Relaxed structures from a DFT study of Si on C's site at the C core of the basal 90° Shockley partial in SiC (P63mc)

They can include metastable forms and reference structures, such as a clean host or a free molecule. Learned potentials proposed many of the starting structures, and made any amorphous part.

The defect in the dipole's cell (C447Si449, charge +2, net moment 2 μB), relaxed in r2SCAN:
896
Lattice="19.5304 -20.1947 -1.4829 17.7455 20.1947 1.5496 0 0 12.3107" pbc="T T T"
C 19.088 -17.971 -0.012
Si 20.882 -17.342 -0.004
C 15.685 -15.425 -0.003
C 20.973 -15.45 0.011
Si 17.458 -14.801 0.006
Si 22.763 -14.818 0.021
C 17.498 -12.909 0.021
C 22.81 -12.916 0.035
Si 15.736 -12.277 0.018
Si 21.037 -12.283 0.031
C 10.43 -10.413 0.023
C 15.739 -10.4 0.03
C 21.052 -10.39 0.042
Si 13.967 -9.783 0.029
Si 19.273 -9.762 0.039
C 8.652 -7.948 0.014
C 13.95 -7.906 0.041
Si 10.428 -7.361 0.04
Si 15.709 -7.272 0.045
C 31.811 -5.321 0.033
Si 6.93 -4.865 0.013
Si 28.182 -4.584 0.037
C 6.99 -2.993 0.005
C 33.729 -2.815 0.007
C 28.173 -2.604 0.004
Si 5.311 -2.253 -0.046
Si 31.964 -2.156 -0.01
C 10.187 -0.582 -0.018
Si 26.381 -12.306 0.052
C 26.397 -10.392 0.054
Si 24.617 -9.745 0.052
C 19.257 -7.866 0.051
C 24.618 -7.829 0.061
C 29.973 -7.83 0.052
Si 21.028 -7.232 0.058
Si 26.401 -7.18 0.064
C 10.429 -5.512 0.06
C 15.668 -5.394 0.058
C 20.98 -5.34 0.073
C 26.388 -5.257 0.075
Si 12.169 -4.845 0.051
Si 17.415 -4.74 0.067
Si 22.748 -4.695 0.083
C 12.147 -2.972 0.067
C 17.318 -2.847 0.082
C 22.64 -2.799 0.106
Si 10.4 -2.43 0.055
Si 15.533 -2.241 0.081
Si 20.814 -2.191 0.096
Si 26.235 -2.081 0.124
C 15.357 -0.351 0.086
C 20.607 -0.306 0.11
Si 13.554 0.265 0.087
Si 18.798 0.32 0.095
Si 24.06 0.372 0.181
C 25.85 -0.224 0.289
C 29.623 -0.198 1.318
C 7.954 -0.399 1.449
Si 31.41 0.386 1.443
Si 18.234 -17.332 1.529
C 18.321 -15.443 1.544
Si 14.831 -14.775 1.537
C 7.791 -5.484 1.545
C 4.411 -2.871 1.493
C 30.996 -2.762 1.539
Si 7.854 -2.313 1.512
Si 2.683 -2.216 1.489
Si 34.661 -2.189 1.542
Si 29.21 -2.057 1.507
C 2.853 -0.316 1.464
C 34.864 -0.294 1.508
Si 4.638 0.308 1.466
Si 36.663 0.333 1.526
C 4.888 2.198 1.486
C 31.583 2.274 1.51
Si 6.71 2.84 1.521
Si 33.356 2.883 1.527
Si 28.165 3.028 1.532
C 6.789 4.721 1.529
C 28.178 4.873 1.544
Si 29.947 5.455 1.545
C 12.204 9.77 1.548
Si 10.429 10.434 1.543
C 15.798 12.306 1.534
C 21.098 12.284 1.545
Si 17.582 12.928 1.535
Si 22.869 12.886 1.548
Si 12.241 12.969 1.531
C 17.639 14.823 1.52
C 22.903 14.764 1.535
Si 14.096 15.48 1.513
Si 19.428 15.451 1.52
C 19.543 17.35 1.497
Si 17.796 17.993 1.492
C 23.638 -15.459 1.563
Si 20.102 -14.81 1.552
C 14.856 -12.895 1.554
C 20.148 -12.913 1.566
C 25.478 -12.926 1.591
Si 13.092 -12.27 1.552
Si 18.381 -12.283 1.563
Si 23.703 -12.284 1.58
C 13.09 -10.407 1.565
C 18.39 -10.396 1.575
C 23.722 -10.383 1.587
Si 11.316 -9.806 1.565
Si 16.617 -9.769 1.573
Si 21.94 -9.752 1.584
Si 27.291 -9.746 1.596
C 11.309 -7.945 1.576
C 16.597 -7.882 1.585
C 21.932 -7.85 1.596
C 27.297 -7.819 1.6
Si 7.775 -7.344 1.55
Si 13.064 -7.304 1.583
Si 18.36 -7.248 1.592
Si 23.71 -7.21 1.602
Si 29.08 -7.176 1.589
C 13.037 -5.431 1.6
C 18.311 -5.361 1.607
C 23.673 -5.311 1.617
C 29.094 -5.239 1.577
Si 9.545 -4.872 1.579
Si 14.784 -4.782 1.602
Si 20.068 -4.718 1.615
Si 30.924 -4.666 1.568
Si 25.451 -4.649 1.623
C 9.558 -2.998 1.598
C 14.71 -2.904 1.617
C 19.957 -2.824 1.632
Si 12.935 -2.33 1.615
Si 18.152 -2.209 1.627
C 12.885 -0.49 1.623
C 17.955 -0.322 1.637
Si 16.144 0.3 1.639
C 10.329 2.032 1.598
C 15.942 2.191 1.613
C 21.255 2.229 1.626
C 26.432 2.391 1.631
Si 12.235 2.673 1.6
Si 17.707 2.833 1.613
Si 22.989 2.881 1.631
C 12.197 4.612 1.578
C 17.615 4.72 1.594
C 22.923 4.763 1.602
Si 8.608 5.299 1.557
Si 13.998 5.299 1.583
Si 19.38 5.364 1.595
Si 24.663 5.438 1.592
C 8.628 7.224 1.55
C 13.979 7.216 1.567
C 19.339 7.256 1.578
C 24.644 7.306 1.577
C 29.954 7.322 1.561
Si 12.198 7.856 1.561
Si 17.556 7.875 1.572
Si 22.869 7.899 1.578
Si 28.181 7.926 1.564
C 17.549 9.767 1.557
C 22.857 9.771 1.566
Si 15.774 10.402 1.55
Si 21.088 10.397 1.56
Si 26.399 10.383 1.569
C 25.361 -2.748 1.656
Si 23.499 -2.159 1.652
C 23.232 -0.28 1.699
Si 9.748 0.181 1.652
Si 21.434 0.339 1.658
Si 26.627 0.547 1.87
Si 28.829 0.55 2.813
C 6.987 -2.967 3.035
Si 5.288 -2.257 3.037
C 5.431 -0.352 3.009
C 32.229 -0.266 2.995
Si 2.018 0.324 3.016
Si 7.198 0.256 2.967
Si 34.025 0.348 3.042
C 2.209 2.215 3.023
C 29.007 2.395 3.047
Si 4.014 2.842 3.032
C 16.885 17.361 3.036
C 19.083 -17.971 3.072
Si 20.877 -17.341 3.081
C 15.683 -15.426 3.074
C 20.97 -15.449 3.093
Si 17.457 -14.801 3.083
Si 22.759 -14.816 3.102
C 17.497 -12.909 3.098
C 22.808 -12.914 3.115
Si 15.735 -12.277 3.095
Si 21.035 -12.283 3.109
Si 26.382 -12.303 3.133
C 10.429 -10.413 3.1
C 15.738 -10.399 3.108
C 21.051 -10.39 3.12
C 26.398 -10.39 3.133
Si 13.966 -9.781 3.107
Si 19.273 -9.761 3.117
Si 24.617 -9.744 3.129
C 8.652 -7.945 3.091
C 13.95 -7.904 3.119
C 19.257 -7.866 3.129
C 24.618 -7.829 3.139
C 29.973 -7.828 3.129
Si 10.422 -7.342 3.105
Si 15.708 -7.269 3.127
Si 21.028 -7.232 3.136
Si 26.401 -7.18 3.141
C 10.41 -5.482 3.116
C 15.663 -5.389 3.144
C 31.811 -5.321 3.11
Si 6.929 -4.842 3.065
Si 12.142 -4.813 3.134
Si 17.409 -4.736 3.147
Si 28.181 -4.582 3.113
C 33.729 -2.815 3.086
C 28.171 -2.604 3.079
Si 31.963 -2.156 3.066
C 7.581 2.138 3.052
C 13.214 2.143 3.147
C 34.196 2.237 3.065
Si 9.469 2.701 3.139
Si 15.006 2.802 3.14
Si 30.765 2.947 3.053
C 9.496 4.627 3.112
C 14.924 4.693 3.125
C 20.278 4.737 3.138
C 25.546 4.837 3.131
C 30.81 4.817 3.079
Si 11.302 5.278 3.112
Si 16.703 5.345 3.126
Si 5.906 5.364 3.067
Si 22.031 5.386 3.136
Si 27.299 5.473 3.091
C 11.303 7.206 3.099
C 16.666 7.244 3.111
C 21.997 7.27 3.119
C 27.295 7.331 3.1
Si 9.526 7.864 3.091
Si 14.878 7.861 3.103
Si 20.219 7.884 3.115
Si 25.52 7.919 3.112
C 9.535 9.786 3.082
C 14.879 9.763 3.089
C 20.207 9.768 3.1
C 25.512 9.778 3.108
Si 13.103 10.41 3.084
Si 18.436 10.401 3.093
Si 23.739 10.392 3.103
C 13.125 12.323 3.071
C 18.455 12.298 3.078
C 23.744 12.268 3.091
Si 14.918 12.939 3.07
Si 20.23 12.917 3.08
C 14.972 14.837 3.055
C 20.281 14.808 3.065
Si 22.059 15.422 3.068
Si 16.773 15.461 3.056
C 20.979 -5.34 3.151
C 26.387 -5.258 3.152
Si 22.747 -4.695 3.16
C 12.08 -2.917 3.154
C 17.302 -2.842 3.163
C 22.636 -2.8 3.186
Si 10.307 -2.372 3.193
Si 15.507 -2.233 3.162
Si 20.811 -2.189 3.175
Si 26.232 -2.081 3.197
C 15.279 -0.347 3.177
C 20.598 -0.305 3.191
Si 13.417 0.264 3.208
Si 18.794 0.321 3.174
C 18.613 2.212 3.154
C 23.87 2.262 3.175
Si 20.362 2.853 3.158
Si 25.568 2.978 3.162
Si 24.052 0.372 3.25
C 25.842 -0.224 3.358
C 9.749 -0.556 3.49
C 8.213 -0.556 4.256
C 29.615 -0.201 4.387
Si 31.401 0.387 4.512
Si 18.228 -17.33 4.609
C 23.64 -15.46 4.642
C 18.317 -15.441 4.622
Si 14.829 -14.774 4.613
Si 20.098 -14.808 4.631
C 14.854 -12.895 4.631
C 20.146 -12.911 4.645
Si 13.09 -12.27 4.629
Si 18.379 -12.282 4.64
C 13.087 -10.405 4.641
Si 11.314 -9.801 4.638
C 11.305 -7.936 4.642
Si 7.769 -7.344 4.623
C 7.781 -5.484 4.612
Si 30.923 -4.666 4.645
C 4.413 -2.879 4.58
C 30.993 -2.763 4.615
Si 7.865 -2.391 4.559
Si 2.686 -2.216 4.575
Si 34.656 -2.189 4.623
Si 29.207 -2.061 4.579
C 2.859 -0.317 4.561
C 34.852 -0.294 4.596
Si 4.652 0.306 4.551
Si 36.657 0.333 4.616
C 4.888 2.197 4.572
C 31.579 2.273 4.586
Si 6.722 2.807 4.583
Si 33.353 2.883 4.603
Si 28.165 3.029 4.599
C 6.793 4.703 4.605
C 28.178 4.872 4.62
Si 8.609 5.298 4.641
Si 29.947 5.455 4.62
C 8.628 7.225 4.631
C 13.988 7.231 4.646
C 29.953 7.321 4.638
Si 12.201 7.857 4.636
Si 17.556 7.876 4.648
Si 28.18 7.925 4.64
C 12.204 9.772 4.624
C 17.549 9.767 4.633
C 22.857 9.771 4.643
Si 10.429 10.435 4.619
Si 15.774 10.401 4.626
Si 21.088 10.398 4.636
Si 26.4 10.385 4.646
C 15.797 12.305 4.612
C 21.099 12.286 4.622
Si 17.58 12.928 4.613
Si 22.871 12.89 4.625
Si 12.241 12.969 4.607
C 17.637 14.822 4.599
C 22.904 14.769 4.611
Si 19.425 15.449 4.602
Si 14.096 15.48 4.591
C 19.535 17.349 4.585
Si 17.791 17.992 4.577
C 17.967 19.89 4.558
C 25.479 -12.932 4.668
Si 23.704 -12.285 4.658
C 18.39 -10.396 4.652
C 23.723 -10.384 4.665
Si 16.617 -9.769 4.65
Si 21.941 -9.753 4.662
Si 27.291 -9.744 4.673
C 16.598 -7.882 4.663
C 21.932 -7.85 4.673
C 27.297 -7.818 4.677
Si 13.06 -7.297 4.654
Si 18.361 -7.247 4.669
Si 23.71 -7.211 4.679
Si 29.08 -7.176 4.666
C 13.026 -5.421 4.668
C 18.31 -5.359 4.683
C 23.673 -5.311 4.695
C 29.093 -5.24 4.653
Si 9.545 -4.905 4.666
Si 14.764 -4.759 4.678
Si 20.067 -4.717 4.692
Si 25.45 -4.651 4.699
C 9.553 -3.069 4.713
C 14.662 -2.864 4.695
C 19.955 -2.823 4.71
C 25.36 -2.749 4.733
Si 12.873 -2.266 4.705
Si 18.148 -2.206 4.702
Si 23.499 -2.161 4.728
C 17.945 -0.319 4.709
Si 16.13 0.304 4.707
Si 21.433 0.34 4.733
C 10.484 2.098 4.691
C 15.939 2.195 4.682
C 21.257 2.23 4.702
C 26.43 2.395 4.702
Si 12.291 2.765 4.682
Si 17.704 2.835 4.685
Si 22.989 2.883 4.705
C 12.228 4.665 4.658
C 17.614 4.723 4.669
C 22.924 4.764 4.679
Si 14.015 5.324 4.659
Si 19.379 5.365 4.671
Si 24.663 5.437 4.667
C 19.339 7.257 4.655
C 24.644 7.305 4.654
Si 22.869 7.899 4.655
C 12.553 -0.385 4.761
C 23.232 -0.28 4.775
Si 10.669 0.205 4.876
Si 26.617 0.551 4.92
Si 7.464 0.221 5.876
Si 28.815 0.557 5.863
C 5.596 -0.353 6.021
C 19.082 -17.969 6.147
Si 6.935 -4.852 6.143
C 7.007 -2.975 6.116
Si 5.323 -2.254 6.099
Si 31.953 -2.158 6.145
C 32.196 -0.265 6.08
Si 2.036 0.326 6.099
Si 34.012 0.351 6.127
C 7.664 2.119 6.087
C 2.214 2.217 6.105
C 34.187 2.238 6.145
C 29.004 2.394 6.119
Si 4.022 2.842 6.107
Si 30.763 2.949 6.125
Si 5.911 5.355 6.138
C 13.124 12.325 6.149
Si 14.917 12.94 6.148
C 14.971 14.838 6.134
C 20.282 14.806 6.144
Si 22.061 15.419 6.147
Si 16.772 15.462 6.136
C 16.882 17.362 6.12
Si 20.877 -17.337 6.156
C 15.68 -15.425 6.152
C 20.969 -15.446 6.169
Si 17.455 -14.799 6.161
Si 22.759 -14.815 6.178
C 17.495 -12.908 6.176
C 22.807 -12.914 6.192
Si 15.734 -12.277 6.173
Si 21.035 -12.282 6.187
Si 26.384 -12.304 6.208
C 10.43 -10.414 6.174
C 15.737 -10.4 6.185
C 21.052 -10.389 6.197
C 26.398 -10.391 6.21
Si 13.966 -9.781 6.181
Si 19.273 -9.761 6.194
Si 24.618 -9.745 6.207
C 8.652 -7.948 6.164
C 13.948 -7.903 6.19
C 19.258 -7.866 6.206
C 24.618 -7.83 6.216
C 29.973 -7.827 6.206
Si 10.425 -7.355 6.184
Si 15.706 -7.264 6.199
Si 21.028 -7.232 6.213
Si 26.4 -7.181 6.219
C 10.419 -5.504 6.199
C 15.659 -5.38 6.212
C 20.981 -5.34 6.228
C 26.386 -5.259 6.23
C 31.809 -5.318 6.189
Si 12.15 -4.822 6.213
Si 17.407 -4.733 6.221
Si 22.748 -4.695 6.238
Si 28.18 -4.588 6.189
C 12.094 -2.934 6.243
C 17.299 -2.839 6.235
C 33.721 -2.812 6.165
C 28.167 -2.611 6.155
Si 15.505 -2.225 6.231
C 15.283 -0.338 6.242
Si 18.798 0.323 6.244
C 13.251 2.168 6.222
C 18.615 2.214 6.228
Si 9.54 2.703 6.203
Si 15.028 2.817 6.219
Si 20.364 2.854 6.234
Si 25.569 2.98 6.231
C 9.52 4.632 6.189
C 14.937 4.707 6.202
C 20.279 4.739 6.215
C 25.548 4.835 6.209
C 30.808 4.817 6.155
Si 11.318 5.298 6.191
Si 16.712 5.352 6.204
Si 22.032 5.386 6.213
Si 27.301 5.471 6.168
C 11.307 7.219 6.178
C 16.671 7.25 6.19
C 21.997 7.27 6.196
C 27.295 7.328 6.178
Si 9.528 7.869 6.168
Si 14.884 7.87 6.181
Si 20.219 7.885 6.191
Si 25.52 7.917 6.189
C 9.536 9.789 6.16
C 14.881 9.769 6.167
C 20.207 9.768 6.177
C 25.512 9.777 6.184
Si 13.104 10.412 6.161
Si 18.436 10.402 6.17
Si 23.738 10.39 6.18
C 18.455 12.298 6.155
C 23.741 12.265 6.167
Si 20.231 12.916 6.157
C 22.639 -2.799 6.264
Si 10.328 -2.404 6.277
Si 20.813 -2.189 6.251
Si 26.234 -2.093 6.271
C 20.604 -0.304 6.267
Si 13.457 0.276 6.259
Si 24.044 0.377 6.321
C 23.872 2.263 6.252
C 25.85 -0.225 6.422
C 9.896 -0.564 6.571
C 8.329 -0.549 7.295
C 29.524 -0.195 7.48
Si 7.905 -2.393 7.631
Si 2.709 -2.215 7.648
C 2.935 -0.316 7.625
Si 4.769 0.302 7.584
Si 31.391 0.404 7.603
C 4.928 2.192 7.635
Si 6.761 2.796 7.621
C 17.979 19.89 7.643
Si 18.229 -17.329 7.684
C 23.644 -15.462 7.71
C 18.317 -15.44 7.699
Si 14.83 -14.775 7.694
Si 20.098 -14.807 7.708
C 14.854 -12.896 7.709
C 20.146 -12.911 7.722
C 25.481 -12.933 7.739
Si 13.091 -12.272 7.707
Si 18.379 -12.282 7.718
Si 23.705 -12.286 7.733
C 13.09 -10.409 7.717
C 18.389 -10.395 7.729
C 23.724 -10.385 7.742
Si 11.317 -9.81 7.714
Si 16.616 -9.768 7.726
Si 21.941 -9.753 7.739
C 11.311 -7.952 7.718
C 16.596 -7.88 7.736
Si 7.772 -7.353 7.7
Si 13.064 -7.306 7.73
Si 18.36 -7.247 7.744
Si 29.08 -7.177 7.744
C 7.788 -5.496 7.688
C 13.037 -5.434 7.743
C 29.092 -5.241 7.732
Si 9.555 -4.926 7.743
Si 30.92 -4.665 7.723
C 4.44 -2.868 7.654
C 30.983 -2.755 7.694
Si 34.656 -2.189 7.699
Si 29.187 -2.077 7.665
C 34.855 -0.293 7.667
Si 36.657 0.335 7.688
C 31.568 2.28 7.667
Si 33.351 2.886 7.683
Si 28.172 3.023 7.675
C 6.811 4.693 7.671
C 12.243 4.678 7.735
C 17.62 4.726 7.747
C 28.178 4.865 7.699
Si 8.624 5.299 7.712
Si 14.028 5.335 7.737
Si 19.383 5.367 7.749
Si 24.665 5.436 7.746
Si 29.947 5.454 7.698
C 8.632 7.226 7.707
C 13.993 7.24 7.723
C 19.341 7.259 7.733
C 24.645 7.304 7.732
C 29.953 7.319 7.716
Si 12.205 7.865 7.714
Si 17.56 7.879 7.726
Si 22.869 7.898 7.732
Si 28.18 7.925 7.716
C 12.206 9.777 7.702
C 17.55 9.77 7.712
C 22.857 9.769 7.72
Si 10.43 10.437 7.697
Si 15.775 10.405 7.704
Si 21.088 10.398 7.714
Si 26.399 10.383 7.721
C 15.798 12.307 7.69
C 21.1 12.285 7.699
Si 17.582 12.929 7.691
Si 22.871 12.888 7.703
Si 12.241 12.97 7.686
C 17.639 14.823 7.678
C 22.908 14.766 7.69
Si 19.428 15.449 7.68
Si 14.094 15.481 7.669
C 19.541 17.348 7.667
Si 17.795 17.993 7.658
Si 27.291 -9.745 7.751
C 21.933 -7.85 7.75
C 27.297 -7.819 7.755
Si 23.71 -7.211 7.757
C 18.31 -5.36 7.757
C 23.674 -5.31 7.772
Si 14.773 -4.762 7.753
Si 20.068 -4.718 7.767
Si 25.452 -4.652 7.778
C 9.575 -3.089 7.793
C 14.685 -2.869 7.77
C 19.958 -2.824 7.784
C 25.368 -2.746 7.813
Si 12.908 -2.272 7.778
Si 18.154 -2.207 7.773
Si 23.504 -2.162 7.808
C 12.656 -0.38 7.82
C 17.962 -0.32 7.777
Si 16.159 0.307 7.765
Si 21.439 0.341 7.812
C 10.531 2.094 7.768
C 15.954 2.2 7.759
C 21.259 2.23 7.78
C 26.437 2.385 7.78
Si 12.327 2.781 7.757
Si 17.714 2.839 7.763
Si 22.991 2.885 7.784
C 22.925 4.764 7.757
C 23.251 -0.278 7.857
Si 10.82 0.201 7.942
Si 26.561 0.558 7.963
Si 7.533 0.301 8.879
Si 28.896 0.568 9.036
C 5.688 -0.355 9.122
C 32.208 -0.263 9.147
C 19.087 -17.969 9.22
Si 20.882 -17.34 9.226
C 15.683 -15.424 9.23
C 20.973 -15.448 9.243
Si 17.457 -14.799 9.239
C 8.652 -7.95 9.245
Si 6.944 -4.867 9.215
C 7.032 -2.981 9.186
C 33.722 -2.812 9.241
C 28.176 -2.619 9.241
Si 5.351 -2.257 9.181
Si 31.956 -2.156 9.222
Si 2.052 0.326 9.153
Si 34.018 0.351 9.196
C 7.702 2.146 9.166
C 2.223 2.218 9.169
C 34.189 2.239 9.22
C 28.995 2.395 9.211
Si 4.032 2.84 9.169
Si 30.768 2.952 9.216
C 30.805 4.817 9.236
Si 5.915 5.352 9.205
Si 27.303 5.472 9.248
Si 9.529 7.872 9.245
C 9.536 9.791 9.237
C 14.882 9.771 9.246
Si 13.104 10.413 9.24
Si 18.437 10.402 9.249
C 13.125 12.326 9.227
C 18.457 12.299 9.233
C 23.742 12.262 9.245
Si 14.918 12.94 9.226
Si 20.234 12.918 9.235
C 14.971 14.839 9.211
C 20.289 14.809 9.222
Si 22.07 15.423 9.223
Si 16.772 15.462 9.213
C 16.881 17.361 9.196
Si 22.763 -14.818 9.251
C 17.497 -12.909 9.254
C 22.809 -12.916 9.267
Si 15.735 -12.277 9.251
Si 21.036 -12.283 9.264
Si 26.383 -12.304 9.283
C 10.431 -10.413 9.254
C 15.738 -10.4 9.262
C 21.052 -10.39 9.275
C 26.398 -10.391 9.287
Si 13.967 -9.784 9.259
Si 19.273 -9.761 9.271
Si 24.618 -9.745 9.284
C 13.95 -7.908 9.268
C 19.257 -7.866 9.282
C 24.618 -7.83 9.294
C 29.973 -7.828 9.285
Si 10.432 -7.374 9.257
Si 15.707 -7.268 9.276
Si 21.028 -7.233 9.29
Si 26.401 -7.182 9.297
C 10.435 -5.532 9.266
C 15.665 -5.386 9.288
C 20.981 -5.341 9.304
C 26.388 -5.26 9.308
C 31.809 -5.318 9.265
Si 12.166 -4.841 9.286
Si 17.413 -4.736 9.298
Si 22.748 -4.696 9.315
Si 28.183 -4.593 9.271
C 12.135 -2.959 9.311
C 17.315 -2.844 9.311
C 22.64 -2.8 9.34
Si 10.38 -2.436 9.335
Si 15.53 -2.23 9.305
Si 20.814 -2.191 9.327
C 15.347 -0.341 9.304
C 20.607 -0.306 9.342
Si 13.559 0.281 9.307
Si 18.802 0.321 9.32
C 13.273 2.172 9.3
C 18.616 2.213 9.308
C 23.878 2.265 9.33
Si 9.587 2.717 9.272
Si 15.044 2.824 9.298
Si 20.365 2.854 9.314
Si 25.577 2.978 9.331
C 9.533 4.639 9.261
C 14.945 4.713 9.281
C 20.28 4.738 9.293
C 25.551 4.832 9.285
Si 11.328 5.308 9.267
Si 16.717 5.356 9.282
Si 22.032 5.386 9.292
C 11.31 7.225 9.255
C 16.674 7.252 9.267
C 21.998 7.27 9.274
C 27.296 7.329 9.255
Si 14.887 7.873 9.26
Si 20.22 7.885 9.27
Si 25.521 7.917 9.267
C 20.208 9.768 9.256
C 25.513 9.776 9.262
Si 23.738 10.388 9.258
Si 26.256 -2.1 9.354
Si 24.069 0.386 9.403
C 10.165 -0.555 9.525
C 25.938 -0.218 9.514
C 29.616 -0.202 10.567
C 4.438 -2.866 10.722
Si 2.704 -2.213 10.715
Si 29.209 -2.07 10.745
C 2.912 -0.315 10.677
C 34.86 -0.293 10.737
Si 4.729 0.309 10.656
Si 31.417 0.392 10.685
C 4.917 2.196 10.7
C 31.578 2.276 10.745
Si 6.742 2.809 10.709
C 6.805 4.701 10.738
Si 14.094 15.481 10.746
C 19.546 17.349 10.735
Si 17.8 17.994 10.728
C 17.989 19.892 10.703
Si 18.234 -17.331 10.76
C 23.644 -15.463 10.788
C 18.321 -15.441 10.776
Si 14.831 -14.774 10.772
Si 20.102 -14.809 10.784
C 14.856 -12.895 10.787
C 20.148 -12.912 10.799
C 25.481 -12.933 10.816
Si 13.092 -12.27 10.786
Si 18.381 -12.283 10.796
Si 23.705 -12.287 10.81
C 13.09 -10.407 10.797
C 18.39 -10.396 10.807
C 23.723 -10.385 10.82
Si 11.316 -9.807 10.797
Si 16.617 -9.77 10.804
Si 21.941 -9.753 10.817
Si 27.291 -9.747 10.829
C 11.308 -7.947 10.806
C 16.597 -7.883 10.814
C 21.932 -7.85 10.828
C 27.297 -7.82 10.833
Si 7.769 -7.352 10.782
Si 13.066 -7.312 10.81
Si 18.361 -7.249 10.823
Si 23.71 -7.211 10.835
Si 29.081 -7.178 10.824
C 7.787 -5.49 10.777
C 13.044 -5.443 10.823
C 18.312 -5.362 10.836
C 23.674 -5.31 10.85
C 29.094 -5.242 10.812
Si 9.578 -4.968 10.812
Si 14.783 -4.773 10.831
Si 20.069 -4.719 10.846
Si 30.924 -4.668 10.803
C 9.622 -3.16 10.842
C 14.713 -2.882 10.845
C 30.995 -2.763 10.774
Si 7.896 -2.561 10.774
Si 12.947 -2.294 10.846
Si 34.659 -2.189 10.774
C 12.812 -0.396 10.85
Si 16.172 0.303 10.849
Si 36.664 0.334 10.755
C 10.552 2.105 10.841
C 15.95 2.195 10.845
Si 12.338 2.799 10.834
Si 17.712 2.837 10.846
Si 33.355 2.886 10.762
Si 28.163 3.032 10.778
C 12.248 4.686 10.813
C 17.618 4.724 10.827
C 22.925 4.763 10.835
C 28.178 4.873 10.778
Si 8.618 5.305 10.781
Si 14.03 5.337 10.815
Si 19.382 5.366 10.829
Si 24.665 5.436 10.826
Si 29.947 5.456 10.781
C 8.63 7.228 10.781
C 13.994 7.24 10.8
C 19.34 7.258 10.811
C 24.645 7.303 10.809
C 29.954 7.321 10.794
Si 12.204 7.862 10.795
Si 17.558 7.878 10.806
Si 22.869 7.897 10.81
Si 28.181 7.925 10.796
C 12.206 9.775 10.781
C 17.55 9.769 10.791
C 22.858 9.769 10.798
Si 10.43 10.436 10.776
Si 15.775 10.403 10.784
Si 21.089 10.397 10.793
Si 26.399 10.381 10.801
C 15.798 12.307 10.768
C 21.101 12.285 10.778
Si 17.583 12.929 10.769
Si 22.873 12.886 10.781
Si 12.241 12.97 10.763
C 17.641 14.823 10.754
C 22.913 14.768 10.767
Si 19.431 15.45 10.755
Si 25.452 -4.65 10.856
C 19.961 -2.825 10.863
C 25.368 -2.745 10.886
Si 18.159 -2.21 10.854
Si 23.506 -2.163 10.883
Si 8.779 -0.515 10.88
C 17.97 -0.323 10.86
C 23.26 -0.28 10.926
Si 11.08 0.237 10.934
Si 21.442 0.34 10.885
C 21.259 2.229 10.857
C 26.434 2.392 10.871
Si 22.992 2.882 10.867
Si 26.643 0.555 11.129
Si 28.838 0.556 12.074
C 5.492 -0.34 12.213
C 32.231 -0.266 12.228
Si 2.038 0.324 12.225
C 2.219 2.215 12.245
Si 4.026 2.839 12.249
Si 34.028 0.349 12.274
Si 7.215 0.394 12.311
C 7.596 2.218 12.281
C 34.196 2.238 12.297
C 29.011 2.4 12.286
Si 9.505 2.721 12.334
Si 30.768 2.95 12.294
C 9.508 4.639 12.327
C 30.81 4.819 12.313
Si 11.31 5.289 12.346
Si 5.913 5.354 12.285
Si 27.3 5.474 12.328
C 11.306 7.213 12.333
C 16.669 7.246 12.346
C 27.296 7.331 12.334
Si 9.527 7.867 12.323
Si 14.881 7.864 12.342
Si 20.219 7.884 12.348
Si 25.52 7.917 12.345
C 9.536 9.788 12.315
C 14.88 9.765 12.326
C 20.208 9.768 12.333
C 25.512 9.776 12.341
Si 13.104 10.411 12.319
Si 18.437 10.402 12.327
Si 23.738 10.388 12.336
C 13.125 12.325 12.305
C 18.457 12.299 12.311
C 23.741 12.262 12.324
Si 14.918 12.94 12.304
Si 20.233 12.918 12.313
C 14.971 14.838 12.288
C 20.289 14.81 12.297
Si 22.07 15.423 12.299
Si 16.773 15.462 12.288
C 16.884 17.361 12.268
C 13.242 2.144 12.385
C 18.615 2.211 12.388
C 23.872 2.261 12.411
Si 15.025 2.81 12.384
Si 20.364 2.852 12.393
Si 25.569 2.978 12.406
C 14.932 4.699 12.36
C 20.279 4.737 12.371
C 25.547 4.836 12.366
Si 16.709 5.348 12.363
Si 22.032 5.385 12.371
C 21.997 7.27 12.352
C 17.981 19.891 13.776
